First-principles data

ordered InAs0.5Sb0.5 (P4/nmm), point defect S_As, 1/8 substitution / r2SCAN+D3(BJ)-ATM / substitutional energy: -0.55 eV
Pb4SnS3Se2 (Cm), point defect Cl_Se (next to 6 Pb), 1/6 substitution / r2SCAN+SOC (remark: doubtful: it includes the strain energy of another functional's geometry) / substitutional energy: -0.42 eV